Computed values

Task: estimate the HSE06 ΔSCF on r2SCAN+rVV10 geometries result for a Cl atom (bonded to 3 Zn of the surface) of reacted SiCl4 (split into Cl3Si (on S and Zn) and Cl (on Zn)) on bare zinc-blende ZnS(110) (coverage 0.82 per nm²) (remark: its lab check passed, but had no case like this; other products may be lower).
Answer: E$_B$(Cl 2p3/2) (adsorbate-free surface E$_{vac}$ = 0, calibrated to one experimental line) 204.69 eV